Computed values

Sb2STe2, sheet, +0.75% biaxial strain in its plane; GGA-PBEsol; nearest-neighbor distance averaged over all atoms 2.893 Å; z_max − z_min of the atomic positions 7.044 Å; d_min(Sb–first shell) 2.696 Å; longest Sb bond length in the first coordination shell 3.132 Å
ordered Sn0.25Si0.75 (space group P3m1), +2.4% uniaxial strain along [1-100]; GFN1-xTB (tight binding); lowest zone-center optical phonon frequency (negative if imaginary) 54.85 cm-1
MnFeNi6 (space group P4/mmm), -3% biaxial strain in the (001) plane, other dimensions held; GGA-PBEsol; calculated energy gap 0.00 eV
ordered In0.5Al0.5P0.5As0.5 (space group P3m1); HSEsol; calculated minimum vertical band gap 1.403 eV